Simulation summary

Compound, Case, Method, Remark, C_Q(¹¹⁵In) [MHz], Asymmetry parameter η of the electric field gradient tensor
a-InGaZnO4 at a low density of 4.75 g/cm³, "In atom (bonded to 5 O at 2.03 to 2.31 Å), defect-free, quenched sample 7", r2SCAN meta-GGA, "such values missed their lab check, which had only other elements; a learned potential made the glass", -408, 0.16